## Ag2HgSiTe3S (Cm)
r2SCAN+rVV10 results
total magnetic moment per atom: 0.00 μB per atom

## InCr4S8 (F-43m)
time-dependent r2SCAN results
energy loss at the strongest EEL peak by time-dependent density functional theory: 21.2 eV